Relaxed structures from a DFT study of the reaction O-H* + BCl3 + NMe3 → O-BCl2* + NMe3·HCl (first ligand exchange) on α-cristobalite SiO2(101) with 4.9 single silanols per nm²

They can include metastable forms, forms that only their symmetry keeps from distorting, and reference structures, such as a clean host or a free molecule. Many lattices were held, and may come from another functional. Learned potentials proposed many of the starting structures, and made any amorphous part.

A slab (1 B, 3 C, 3 Cl, 25 H, 1 N, 64 O and 32 Si atoms), relaxed in r2SCAN+rVV10 with the first 40 atoms held:
129
Lattice="12.8567 0 0 -2.0524 12.6918 0 0 0 25" pbc="T T F"
H 7.08 2.814 6
H 3.353 5.987 6
H -0.375 9.16 6
H 8.755 12.333 6
H 1.73 0.184 6.474
H 10.859 3.357 6.474
H 7.132 6.53 6.474
H 3.405 9.703 6.474
O 5.86 1.102 7.332
O 2.133 4.275 7.332
O 11.262 7.448 7.332
O 7.535 10.621 7.332
Si 6.589 2.542 7.355
Si 2.862 5.715 7.355
Si -0.866 8.888 7.355
Si 8.264 12.061 7.355
Si 2.254 0.295 7.843
O 9.267 0.518 7.774
Si 11.383 3.467 7.843
O 5.539 3.691 7.774
Si 7.656 6.64 7.843
O 1.812 6.864 7.774
Si 3.929 9.813 7.843
O 10.941 10.037 7.774
O 0 2.816 7.898
O 9.129 5.989 7.898
O 5.402 9.162 7.898
O 1.675 12.335 7.898
Si 5.232 0.017 8.345
O 2.383 1.84 8.29
Si 1.505 3.19 8.345
O 11.512 5.013 8.29
Si 10.634 6.363 8.345
O 7.785 8.186 8.29
Si 6.907 9.536 8.345
O 4.058 11.358 8.29
O 7.806 2.577 8.414
O 4.078 5.75 8.414
O 0.351 8.923 8.414
O 9.481 12.096 8.414
Si 9.108 1.721 8.853
O 10.409 2.677 8.865
Si 5.378 4.891 8.856
O 6.681 5.847 8.865
Si 1.648 8.066 8.853
O 2.955 9.016 8.867
Si 10.779 11.238 8.85
O -0.773 12.192 8.866
O 5.263 0.659 9.819
O 1.54 3.833 9.824
O 10.667 7.006 9.822
O 6.906 10.154 9.839
O 10.562 10.663 10.343
O 8.937 1.157 10.358
O 5.185 4.318 10.356
O 1.426 7.502 10.352
O 0.115 2.137 11.227
O 9.196 5.336 11.213
O 1.79 11.66 11.246
Si 4.604 0.397 11.263
Si 0.88 3.565 11.265
Si 9.987 6.75 11.255
O 5.481 8.51 11.321
Si 6.269 9.925 11.306
O 3.57 1.596 11.585
O -0.156 4.758 11.605
O 8.974 7.957 11.592
O 5.262 11.141 11.654
Si 9.426 1.375 11.89
Si 5.659 4.515 11.895
Si 1.914 7.688 11.884
Si 11.079 10.85 11.866
O -0.308 10.217 12.045
O 10.896 0.762 12.141
O 7.139 3.915 12.129
O 3.379 7.046 12.078
O 9.533 2.942 12.272
O 5.758 6.076 12.292
O 2.035 9.238 12.318
O -1.648 12.41 12.268
O 5.774 0.444 12.374
Si 12.449 1.109 12.375
O 2.035 3.587 12.4
Si 8.681 4.309 12.366
O 11.145 6.753 12.388
Si 4.906 7.446 12.408
O 7.452 9.937 12.411
Si 1.223 10.644 12.381
Si 3.35 2.706 12.745
Si -0.395 5.883 12.744
O 8.383 0.59 12.838
O 4.624 3.701 12.841
O 0.871 6.889 12.84
Si 8.772 9.068 12.758
O 10.044 10.069 12.836
Si 5.053 12.303 12.768
O -0.161 1.798 13.834
O 8.893 5.031 13.817
O 1.428 11.371 13.807
O 4.973 8.069 13.904
H 0.758 1.775 14.143
O 2.998 1.955 14.149
H 9.793 4.984 14.173
O -0.746 5.169 14.167
H 8.655 7.38 14.219
O 8.517 8.335 14.186
H 5.828 8.367 14.236
H 3.381 1.075 14.271
H -0.401 4.279 14.312
O 4.856 11.683 14.26
H 3.983 11.299 14.416
H -0.199 8.583 14.511
H 1.101 10.83 14.653
H 2.105 8.54 15.222
H -1.309 9.802 15.167
Cl 6.498 2.157 15.297
C -0.467 9.149 15.406
N 0.68 9.956 15.834
C 1.841 9.109 16.116
B 7.175 0.858 16.238
H -0.776 8.441 16.188
Cl 8.895 0.632 16.318
H 2.691 9.737 16.394
H -0.505 11.433 16.733
H 1.638 8.407 16.937
C 0.337 10.786 16.988
H 1.192 11.411 17.255
Cl 4.067 12.582 17.253
H 0.06 10.173 17.858

A slab (1 B, 3 C, 3 Cl, 25 H, 1 N, 64 O and 32 Si atoms), relaxed in r2SCAN+rVV10 with the first 40 atoms held:
129
Lattice="12.8567 0 0 -2.0524 12.6918 0 0 0 25" pbc="T T F"
H 7.08 2.814 6
H 3.353 5.987 6
H -0.375 9.16 6
H 8.755 12.333 6
H 1.73 0.184 6.474
H 10.859 3.357 6.474
H 7.132 6.53 6.474
H 3.405 9.703 6.474
O 5.86 1.102 7.332
O 2.133 4.275 7.332
O 11.262 7.448 7.332
O 7.535 10.621 7.332
Si 6.589 2.542 7.355
Si 2.862 5.715 7.355
Si -0.866 8.888 7.355
Si 8.264 12.061 7.355
Si 2.254 0.295 7.843
O 9.267 0.518 7.774
Si 11.383 3.467 7.843
O 5.539 3.691 7.774
Si 7.656 6.64 7.843
O 1.812 6.864 7.774
Si 3.929 9.813 7.843
O 10.941 10.037 7.774
O 0 2.816 7.898
O 9.129 5.989 7.898
O 5.402 9.162 7.898
O 1.675 12.335 7.898
Si 5.232 0.017 8.345
O 2.383 1.84 8.29
Si 1.505 3.19 8.345
O 11.512 5.013 8.29
Si 10.634 6.363 8.345
O 7.785 8.186 8.29
Si 6.907 9.536 8.345
O 4.058 11.358 8.29
O 7.806 2.577 8.414
O 4.078 5.75 8.414
O 0.351 8.923 8.414
O 9.481 12.096 8.414
Si 5.377 4.89 8.849
Si 10.776 11.24 8.841
Si 9.108 1.719 8.855
O 10.408 2.678 8.862
O 6.679 5.847 8.863
Si 1.652 8.065 8.852
O 2.95 9.026 8.867
O -0.77 12.186 8.867
O 5.23 0.623 9.842
O 1.556 3.857 9.81
O 10.656 7.012 9.825
O 6.917 10.165 9.831
O 5.182 4.281 10.33
O 10.534 10.668 10.329
O 8.949 1.139 10.354
O 1.478 7.48 10.351
O 0.164 2.149 11.206
Si 4.651 0.457 11.336
Si 0.906 3.585 11.253
O 9.225 5.376 11.275
Si 10.009 6.788 11.285
O 5.443 8.595 11.339
Si 6.287 9.976 11.305
O 1.82 11.733 11.464
O -0.146 4.766 11.591
O 9.016 8.004 11.644
O 5.322 11.228 11.63
O 3.635 1.67 11.656
Si 5.718 4.53 11.839
Si -1.757 10.863 11.825
Si 9.476 1.381 11.871
Si 1.983 7.674 11.876
O -0.299 10.173 11.93
O 7.176 3.873 12.042
O 10.95 0.755 12.091
O 5.865 6.107 12.132
O 3.447 7.057 12.129
O 9.604 2.955 12.204
O -1.575 12.42 12.222
Si 12.499 1.109 12.343
O 2.077 9.235 12.284
O 5.859 0.529 12.403
O 2.059 3.642 12.382
Si 8.701 4.288 12.362
O 11.202 6.785 12.388
Si 5.002 7.444 12.397
O 7.479 9.973 12.396
Si 1.191 10.582 12.398
Si -0.351 5.894 12.729
Si 3.397 2.82 12.778
O 4.668 3.815 12.843
O 0.923 6.897 12.836
Si 8.803 9.138 12.79
O 10.09 10.123 12.844
Si 5.117 12.345 12.787
O 8.448 0.637 12.865
O -0.127 1.797 13.805
O 8.797 4.896 13.86
O 5.355 7.879 13.912
O 1.072 11.023 13.962
H 0.779 1.768 14.147
O 3.034 2.177 14.223
H 9.673 5.098 14.209
O -0.636 5.204 14.179
O 4.874 11.586 14.172
H -0.412 4.269 14.269
O 8.691 8.498 14.272
H -0.961 8.441 14.355
H 4.85 8.56 14.39
H 1.735 11.601 14.398
H 7.853 8.067 14.483
H 3.719 1.665 14.682
H -1.418 10 15.071
H 0.913 9.621 15.181
H 0.974 7.224 15.267
C -1.034 9.006 15.283
B 4.433 11.549 15.472
Cl 4.929 0.044 15.741
Cl 3.699 9.782 15.815
N 0.325 9.132 15.885
H 11.167 8.49 15.983
C 0.907 7.797 16.19
H 1.895 7.939 16.622
Cl 5.661 11.955 16.749
H -0.051 10.995 16.783
H 0.247 7.289 16.894
C 0.312 10.013 17.083
H 1.331 10.098 17.46
H -0.348 9.575 17.831

A slab (1 B, 3 C, 3 Cl, 25 H, 1 N, 64 O and 32 Si atoms), relaxed in r2SCAN+rVV10 with the first 40 atoms held:
129
Lattice="12.8567 0 0 -2.0524 12.6918 0 0 0 25" pbc="T T F"
H 7.08 2.814 6
H 3.353 5.987 6
H -0.375 9.16 6
H 8.755 12.333 6
H 1.73 0.184 6.474
H 10.859 3.357 6.474
H 7.132 6.53 6.474
H 3.405 9.703 6.474
O 5.86 1.102 7.332
O 2.133 4.275 7.332
O 11.262 7.448 7.332
O 7.535 10.621 7.332
Si 6.589 2.542 7.355
Si 2.862 5.715 7.355
Si -0.866 8.888 7.355
Si 8.264 12.061 7.355
Si 2.254 0.295 7.843
O 9.267 0.518 7.774
Si 11.383 3.467 7.843
O 5.539 3.691 7.774
Si 7.656 6.64 7.843
O 1.812 6.864 7.774
Si 3.929 9.813 7.843
O 10.941 10.037 7.774
O 0 2.816 7.898
O 9.129 5.989 7.898
O 5.402 9.162 7.898
O 1.675 12.335 7.898
Si 5.232 0.017 8.345
O 2.383 1.84 8.29
Si 1.505 3.19 8.345
O 11.512 5.013 8.29
Si 10.634 6.363 8.345
O 7.785 8.186 8.29
Si 6.907 9.536 8.345
O 4.058 11.358 8.29
O 7.806 2.577 8.414
O 4.078 5.75 8.414
O 0.351 8.923 8.414
O 9.481 12.096 8.414
Si 5.377 4.89 8.848
Si 10.776 11.241 8.842
Si 9.109 1.719 8.855
O 10.409 2.678 8.863
O 6.679 5.847 8.864
Si 1.652 8.065 8.851
O 2.95 9.026 8.867
O -0.77 12.187 8.869
O 5.228 0.623 9.842
O 1.556 3.853 9.813
O 10.658 7.012 9.825
O 6.918 10.164 9.83
O 5.18 4.282 10.329
O 1.475 7.479 10.349
O 10.532 10.67 10.33
O 8.954 1.141 10.356
O 0.169 2.143 11.214
Si 4.651 0.455 11.337
Si 0.909 3.581 11.256
O 9.225 5.373 11.269
Si 10.01 6.785 11.284
O 5.439 8.595 11.335
Si 6.286 9.975 11.303
O 1.819 11.73 11.464
O -0.145 4.761 11.593
O 9.016 8.001 11.643
O 5.322 11.229 11.628
O 3.635 1.667 11.664
Si 5.717 4.531 11.838
Si 11.098 10.859 11.827
Si 9.478 1.383 11.874
Si 1.981 7.671 11.875
O -0.301 10.17 11.929
O 7.174 3.871 12.038
O 10.952 0.759 12.104
O 5.865 6.108 12.13
O 3.446 7.051 12.12
O 9.603 2.957 12.208
O -1.577 12.414 12.232
O 2.076 9.232 12.283
O 5.859 0.527 12.404
Si 12.502 1.106 12.352
O 2.059 3.64 12.388
Si 8.698 4.288 12.359
O 11.201 6.78 12.389
Si 4.999 7.443 12.392
O 7.477 9.969 12.394
Si 1.19 10.578 12.397
Si -0.351 5.89 12.73
Si 3.399 2.821 12.782
O 4.668 3.818 12.843
O 0.922 6.894 12.836
Si 8.8 9.134 12.789
O 10.089 10.116 12.844
Si 5.118 12.344 12.787
O 8.448 0.637 12.865
O -0.116 1.793 13.814
O 8.788 4.901 13.856
O 5.345 7.88 13.909
O 1.07 11.02 13.96
H 0.797 1.779 14.14
O 3.04 2.182 14.232
H 9.663 5.095 14.211
O -0.633 5.199 14.179
O 4.879 11.583 14.171
H -0.411 4.263 14.266
O 8.683 8.492 14.27
H -0.98 8.445 14.376
H 4.84 8.564 14.382
H 1.733 11.6 14.395
H 7.839 8.077 14.487
H 3.725 1.666 14.685
H -1.419 10.021 15.07
H 0.903 9.628 15.187
H 0.949 7.23 15.276
C -1.046 9.024 15.296
B 4.433 11.547 15.47
Cl 4.931 0.041 15.735
Cl 3.696 9.78 15.811
N 0.315 9.142 15.894
H 11.15 8.525 16.004
C 0.891 7.805 16.198
H 1.882 7.941 16.624
H -0.052 11.008 16.79
Cl 5.657 11.949 16.75
H 0.232 7.302 16.907
C 0.308 10.025 17.091
H 1.328 10.106 17.465
H -0.353 9.59 17.84

A slab (1 B, 3 C, 3 Cl, 25 H, 1 N, 64 O and 32 Si atoms), relaxed in r2SCAN+rVV10 with the first 40 atoms held:
129
Lattice="12.8567 0 0 -2.0524 12.6918 0 0 0 25" pbc="T T F"
H 7.08 2.814 6
H 3.353 5.987 6
H -0.375 9.16 6
H 8.755 12.333 6
H 1.73 0.184 6.474
H 10.859 3.357 6.474
H 7.132 6.53 6.474
H 3.405 9.703 6.474
O 5.86 1.102 7.332
O 2.133 4.275 7.332
O 11.262 7.448 7.332
O 7.535 10.621 7.332
Si 6.589 2.542 7.355
Si 2.862 5.715 7.355
Si -0.866 8.888 7.355
Si 8.264 12.061 7.355
Si 2.254 0.295 7.843
O 9.267 0.518 7.774
Si 11.383 3.467 7.843
O 5.539 3.691 7.774
Si 7.656 6.64 7.843
O 1.812 6.864 7.774
Si 3.929 9.813 7.843
O 10.941 10.037 7.774
O 0 2.816 7.898
O 9.129 5.989 7.898
O 5.402 9.162 7.898
O 1.675 12.335 7.898
Si 5.232 0.017 8.345
O 2.383 1.84 8.29
Si 1.505 3.19 8.345
O 11.512 5.013 8.29
Si 10.634 6.363 8.345
O 7.785 8.186 8.29
Si 6.907 9.536 8.345
O 4.058 11.358 8.29
O 7.806 2.577 8.414
O 4.078 5.75 8.414
O 0.351 8.923 8.414
O 9.481 12.096 8.414
Si 9.112 1.723 8.848
Si 1.647 8.064 8.849
Si 10.773 11.237 8.846
O 10.41 2.681 8.864
Si 5.378 4.891 8.858
O 6.68 5.848 8.865
O 2.953 9.018 8.869
O -0.771 12.183 8.869
O 5.25 0.624 9.848
O 1.547 3.845 9.815
O 10.682 7.019 9.816
O 6.926 10.142 9.843
O 1.422 7.47 10.334
O 10.489 10.659 10.324
O 8.966 1.157 10.354
O 5.198 4.316 10.358
O 0.207 2.095 11.222
O 9.231 5.328 11.183
Si 4.644 0.381 11.326
Si 0.924 3.547 11.267
Si 10.019 6.741 11.252
Si 6.317 9.916 11.317
O 1.832 11.646 11.345
O 5.51 8.516 11.357
O -0.147 4.704 11.628
O 8.994 7.931 11.615
O 3.628 1.575 11.704
O 5.328 11.148 11.658
O -0.31 10.121 11.835
Si 11.086 10.804 11.818
Si 9.497 1.388 11.869
Si 5.7 4.513 11.89
Si 1.939 7.64 11.856
O 3.411 7.005 12.018
O 10.962 0.764 12.114
O 7.184 3.905 12.095
O 9.599 2.954 12.25
O -1.599 12.353 12.242
Si 8.722 4.306 12.339
O 5.807 6.076 12.283
O 2.052 9.193 12.285
Si 1.167 10.551 12.336
O 5.832 0.402 12.431
Si 12.527 1.068 12.365
O 2.096 3.61 12.371
O 11.18 6.726 12.381
Si 4.921 7.423 12.405
O 7.501 9.933 12.421
Si -0.366 5.853 12.747
O 8.448 0.624 12.827
Si 3.393 2.741 12.814
O 0.912 6.844 12.831
Si 8.811 9.047 12.777
O 10.098 10.029 12.841
Si 5.145 12.308 12.763
O 4.685 3.715 12.861
O -0.079 1.745 13.825
O 8.925 5.032 13.789
O 1.013 11.08 13.845
O 4.909 8.004 13.919
H 0.841 1.737 14.141
H 9.827 4.995 14.143
O 2.965 2.138 14.25
O -0.706 5.167 14.188
H 8.637 7.364 14.228
O 8.557 8.327 14.21
O 5.023 11.569 14.212
H -0.36 4.277 14.334
H 5.71 8.389 14.29
H 1.61 11.703 14.326
H 3.525 1.516 14.763
H 1.569 8.782 14.806
H -0.392 9.965 15.445
B 5.32 11.779 15.493
C 1.945 8.731 15.824
H 3.03 8.83 15.819
Cl 2.403 12.647 15.928
Cl 8.003 0.597 16.12
H 1.715 10.772 16.213
H 1.648 7.789 16.29
C -0.126 9.875 16.495
N 1.356 9.853 16.602
Cl 5.29 10.376 16.591
H -0.522 8.951 16.919
H -0.5 10.738 17.045
C 1.799 9.83 18.017
H 2.887 9.84 18.038
H 1.414 8.928 18.494
H 1.417 10.721 18.513

A slab (1 B, 3 C, 3 Cl, 25 H, 1 N, 64 O and 32 Si atoms), relaxed in r2SCAN+rVV10 with the first 40 atoms held:
129
Lattice="12.8567 0 0 -2.0524 12.6918 0 0 0 25" pbc="T T F"
H 7.08 2.814 6
H 3.353 5.987 6
H -0.375 9.16 6
H 8.755 12.333 6
H 1.73 0.184 6.474
H 10.859 3.357 6.474
H 7.132 6.53 6.474
H 3.405 9.703 6.474
O 5.86 1.102 7.332
O 2.133 4.275 7.332
O 11.262 7.448 7.332
O 7.535 10.621 7.332
Si 6.589 2.542 7.355
Si 2.862 5.715 7.355
Si -0.866 8.888 7.355
Si 8.264 12.061 7.355
Si 2.254 0.295 7.843
O 9.267 0.518 7.774
Si 11.383 3.467 7.843
O 5.539 3.691 7.774
Si 7.656 6.64 7.843
O 1.812 6.864 7.774
Si 3.929 9.813 7.843
O 10.941 10.037 7.774
O 0 2.816 7.898
O 9.129 5.989 7.898
O 5.402 9.162 7.898
O 1.675 12.335 7.898
Si 5.232 0.017 8.345
O 2.383 1.84 8.29
Si 1.505 3.19 8.345
O 11.512 5.013 8.29
Si 10.634 6.363 8.345
O 7.785 8.186 8.29
Si 6.907 9.536 8.345
O 4.058 11.358 8.29
O 7.806 2.577 8.414
O 4.078 5.75 8.414
O 0.351 8.923 8.414
O 9.481 12.096 8.414
Si 1.652 8.066 8.847
Si 9.104 1.719 8.856
O 10.408 2.673 8.866
Si 5.378 4.893 8.852
O 6.681 5.848 8.865
O 2.954 9.023 8.866
Si 10.782 11.238 8.852
O -0.773 12.195 8.865
O 5.255 0.665 9.821
O 1.505 3.828 9.828
O 10.654 6.992 9.829
O 6.937 10.181 9.822
O 1.462 7.486 10.342
O 8.895 1.147 10.352
O 5.174 4.328 10.352
O 10.611 10.652 10.351
O 5.5 8.5 11.231
O 1.732 11.711 11.24
Si 4.58 0.432 11.261
O 0.059 2.201 11.296
Si 0.851 3.612 11.287
O 9.193 5.36 11.294
Si 9.996 6.767 11.28
Si 6.273 9.925 11.264
O 3.572 1.643 11.598
O -0.151 4.835 11.623
O 8.98 7.988 11.591
O 5.24 11.121 11.598
Si 9.382 1.341 11.888
Si 5.673 4.519 11.882
Si 1.961 7.712 11.864
Si 11.079 10.893 11.883
O 10.851 0.712 12.094
O 7.139 3.888 12.089
O 3.429 7.092 12.101
O 2.082 9.283 12.224
O -0.31 10.275 12.171
O -1.661 12.459 12.236
O 9.502 2.902 12.282
O 5.809 6.084 12.279
O 5.743 0.431 12.386
Si 12.382 1.127 12.395
O 2.034 3.636 12.389
Si 8.677 4.282 12.398
O 11.163 6.797 12.4
Si 4.973 7.462 12.365
O 7.428 9.943 12.397
Si 1.244 10.655 12.371
Si 8.768 9.099 12.75
Si 5.006 12.25 12.739
O 8.335 0.544 12.836
Si 3.343 2.763 12.752
O 4.623 3.749 12.841
Si -0.354 5.958 12.777
O 0.914 6.964 12.837
O 10.024 10.118 12.841
O 5.168 8.157 13.83
O 12.503 1.73 13.89
O 8.961 4.852 13.891
O 1.502 11.294 13.853
H 8.756 5.768 14.121
O 8.516 8.282 14.13
H 2.436 11.33 14.117
O 4.624 11.521 14.149
H 0.523 1.971 14.215
O 3.003 2.047 14.171
H 6.044 8.051 14.224
H 3.36 1.166 14.329
O -0.494 5.326 14.258
H 5.01 10.652 14.313
H 11.515 4.929 14.492
H 11.496 7.951 14.719
H 0.165 8.879 14.701
H 8.825 8.643 14.984
H -1.389 9.717 14.958
C -0.83 8.803 15.141
H -0.013 6.618 16.296
H 1.276 7.841 16.437
Cl 10.158 6.614 16.624
N -0.682 8.603 16.614
H 0.761 10.138 16.61
C 0.314 7.506 16.831
Cl 9.525 9.574 16.835
H -0.873 10.648 17.115
C -0.122 9.864 17.19
B 10.744 8.225 17.3
H 0.389 7.306 17.898
H 0.137 9.695 18.232
Cl 10.95 8.158 19.11

A slab (1 B, 3 C, 3 Cl, 25 H, 1 N, 64 O and 32 Si atoms), relaxed in r2SCAN+rVV10 with the first 40 atoms held:
129
Lattice="12.8567 0 0 -2.0524 12.6918 0 0 0 25" pbc="T T F"
H 7.08 2.814 6
H 3.353 5.987 6
H -0.375 9.16 6
H 8.755 12.333 6
H 1.73 0.184 6.474
H 10.859 3.357 6.474
H 7.132 6.53 6.474
H 3.405 9.703 6.474
O 5.86 1.102 7.332
O 2.133 4.275 7.332
O 11.262 7.448 7.332
O 7.535 10.621 7.332
Si 6.589 2.542 7.355
Si 2.862 5.715 7.355
Si -0.866 8.888 7.355
Si 8.264 12.061 7.355
Si 2.254 0.295 7.843
O 9.267 0.518 7.774
Si 11.383 3.467 7.843
O 5.539 3.691 7.774
Si 7.656 6.64 7.843
O 1.812 6.864 7.774
Si 3.929 9.813 7.843
O 10.941 10.037 7.774
O 0 2.816 7.898
O 9.129 5.989 7.898
O 5.402 9.162 7.898
O 1.675 12.335 7.898
Si 5.232 0.017 8.345
O 2.383 1.84 8.29
Si 1.505 3.19 8.345
O 11.512 5.013 8.29
Si 10.634 6.363 8.345
O 7.785 8.186 8.29
Si 6.907 9.536 8.345
O 4.058 11.358 8.29
O 7.806 2.577 8.414
O 4.078 5.75 8.414
O 0.351 8.923 8.414
O 9.481 12.096 8.414
Si 9.105 1.719 8.854
O 10.408 2.674 8.865
Si 5.376 4.891 8.852
O 6.681 5.846 8.866
Si 1.653 8.065 8.852
O 2.954 9.023 8.867
Si 10.781 11.24 8.856
O -0.772 12.194 8.866
O 5.252 0.665 9.822
O 1.548 3.836 9.817
O 10.626 6.986 9.839
O 6.919 10.194 9.812
O 8.91 1.138 10.35
O 5.159 4.311 10.343
O 1.469 7.488 10.351
O 10.606 10.679 10.365
O 0.059 2.172 11.201
Si 0.851 3.586 11.242
O 5.496 8.511 11.239
O 1.752 11.688 11.235
Si 4.579 0.423 11.261
O 9.19 5.363 11.329
Si 9.985 6.773 11.307
Si 6.255 9.943 11.255
O -0.168 4.8 11.546
O 3.55 1.62 11.597
O 5.216 11.137 11.586
O 9.001 8.003 11.666
Si 9.381 1.354 11.886
Si 5.65 4.512 11.874
Si 1.95 7.693 11.884
Si 11.068 10.906 11.903
O 10.858 0.749 12.128
O 7.112 3.87 12.08
O 3.428 7.106 12.137
O 5.789 6.077 12.248
O -0.316 10.298 12.179
O 9.499 2.918 12.261
O 2.04 9.259 12.271
O -1.666 12.473 12.277
O 5.736 0.444 12.392
Si 12.397 1.154 12.36
O 1.995 3.606 12.386
Si 8.637 4.28 12.411
O 11.179 6.779 12.408
Si 4.982 7.467 12.378
O 7.428 10.004 12.358
Si 1.241 10.657 12.38
Si 3.32 2.747 12.742
Si -0.363 5.888 12.728
Si 5.003 12.262 12.735
O 8.334 0.554 12.828
O 4.59 3.742 12.828
O 0.906 6.893 12.832
Si 8.732 9.148 12.789
O 10.022 10.131 12.863
O -0.239 1.891 13.802
O 5.217 8.145 13.84
O 1.512 11.325 13.847
O 8.72 4.877 13.911
O -0.622 5.126 14.14
H 2.447 11.346 14.113
O 4.626 11.542 14.15
H 0.66 1.841 14.159
O 2.958 2.033 14.161
H -0.473 4.171 14.166
H 6.125 8.11 14.18
O 8.29 8.525 14.21
H 9.581 5.066 14.303
H 3.381 1.19 14.358
H 5.071 10.712 14.361
H -1.189 8.138 14.559
H 0.364 9.013 14.658
H 8.893 8.077 14.829
H -1.17 9.86 15.013
C -0.635 8.915 15.082
H -0.192 6.489 16.072
H 1.286 7.483 16.107
Cl 10.028 6.938 16.303
N -0.493 8.538 16.52
C 0.328 7.289 16.593
H 1.213 9.764 16.688
Cl 9.941 9.88 17.039
B 10.902 8.329 17.218
C 0.261 9.632 17.204
H -0.324 10.548 17.153
H 0.478 7.028 17.638
H 0.424 9.351 18.242
Cl 11.14 7.86 18.965

A slab (1 B, 3 C, 3 Cl, 25 H, 1 N, 64 O and 32 Si atoms), relaxed in r2SCAN+rVV10 with the first 40 atoms held:
129
Lattice="12.8567 0 0 -2.0524 12.6918 0 0 0 25" pbc="T T F"
H 7.08 2.814 6
H 3.353 5.987 6
H -0.375 9.16 6
H 8.755 12.333 6
H 1.73 0.184 6.474
H 10.859 3.357 6.474
H 7.132 6.53 6.474
H 3.405 9.703 6.474
O 5.86 1.102 7.332
O 2.133 4.275 7.332
O 11.262 7.448 7.332
O 7.535 10.621 7.332
Si 6.589 2.542 7.355
Si 2.862 5.715 7.355
Si -0.866 8.888 7.355
Si 8.264 12.061 7.355
Si 2.254 0.295 7.843
O 9.267 0.518 7.774
Si 11.383 3.467 7.843
O 5.539 3.691 7.774
Si 7.656 6.64 7.843
O 1.812 6.864 7.774
Si 3.929 9.813 7.843
O 10.941 10.037 7.774
O 0 2.816 7.898
O 9.129 5.989 7.898
O 5.402 9.162 7.898
O 1.675 12.335 7.898
Si 5.232 0.017 8.345
O 2.383 1.84 8.29
Si 1.505 3.19 8.345
O 11.512 5.013 8.29
Si 10.634 6.363 8.345
O 7.785 8.186 8.29
Si 6.907 9.536 8.345
O 4.058 11.358 8.29
O 7.806 2.577 8.414
O 4.078 5.75 8.414
O 0.351 8.923 8.414
O 9.481 12.096 8.414
Si 9.106 1.721 8.853
O 10.409 2.676 8.865
Si 5.377 4.891 8.854
O 6.681 5.847 8.866
Si 1.649 8.065 8.853
O 2.955 9.017 8.869
Si 10.781 11.24 8.85
O -0.772 12.194 8.866
O 5.268 0.649 9.825
O 1.538 3.832 9.822
O 10.661 7.007 9.821
O 6.916 10.15 9.841
O 5.179 4.312 10.35
O 8.912 1.166 10.356
O 1.426 7.497 10.35
O 10.582 10.677 10.351
O 0.087 2.163 11.242
O 9.208 5.335 11.239
Si 4.619 0.398 11.275
Si 0.882 3.574 11.267
Si 9.994 6.752 11.26
O 5.495 8.494 11.308
Si 6.274 9.915 11.305
O 1.775 11.67 11.253
O 3.589 1.599 11.597
O -0.146 4.775 11.6
O 8.968 7.949 11.599
O 5.273 11.131 11.653
Si 9.418 1.354 11.884
Si 5.676 4.494 11.882
Si 1.939 7.666 11.876
Si 11.088 10.872 11.876
O 3.404 7.022 12.046
O 10.89 0.722 12.076
O 7.157 3.88 12.082
O -0.3 10.234 12.075
O 9.55 2.918 12.297
O 5.791 6.056 12.284
O 2.057 9.222 12.302
O -1.636 12.431 12.283
O 5.777 0.408 12.396
Si 12.428 1.11 12.368
O 2.045 3.581 12.389
Si 8.693 4.282 12.366
O 11.166 6.769 12.376
Si 4.928 7.423 12.39
O 7.449 9.909 12.421
Si 1.245 10.614 12.364
Si -0.379 5.895 12.745
O 8.382 0.579 12.842
Si 3.363 2.711 12.758
O 4.647 3.692 12.84
O 0.908 6.87 12.846
Si 8.79 9.07 12.756
O 10.052 10.076 12.828
Si 5.061 12.272 12.797
O -0.133 1.729 13.847
O 8.985 4.923 13.841
O 4.976 8.037 13.889
O 1.521 11.214 13.855
H 8.645 5.809 14.027
H 12.397 2.613 14.053
O 8.609 8.249 14.149
H 1.236 12.117 14.054
O 3.118 1.948 14.174
O -0.648 5.17 14.182
H 5.818 8.355 14.231
O 4.9 11.627 14.269
H 11.265 5.083 14.386
H 2.195 1.913 14.459
H -0.635 9.37 14.546
H 4.043 11.232 14.462
H 0.05 7.796 15.043
H 8.863 8.694 14.979
H 11.149 8.083 15.146
C -0.723 8.538 15.24
Cl -1.474 11.569 15.76
H 0.971 10.391 16.035
H 1.544 8.77 16.503
N -0.544 9.043 16.635
C 0.85 9.577 16.745
Cl 9.512 9.455 16.901
B -1.63 10.215 16.989
H 0.082 7.141 17.292
H 11.189 7.458 17.471
C -0.67 7.882 17.566
H 1.013 9.927 17.762
H -0.512 8.227 18.585
Cl -1.328 10.802 18.694
